Calculations on the (001) facet of Hf₂ZrN₄ in Cmcm with r2SCAN yield an Ead (intact CH₄, r2SCAN) of -0.19 eV. With r2SCAN, we obtain for the (100) facet of RhNbO₄ in I4₁md an Ead (intact CH₄, r2SCAN) of -0.56 eV. Calculations on the (211) surface of Ca6TiO8 in Fm-3m with r2SCAN yield an Ead (intact CH₄, r2SCAN) of -0.27 eV. Calculations on the (100) facet of α-niobium dioxide in I4₁/a with r2SCAN yield an Ead (intact CH₄, r2SCAN) of -0.22 eV.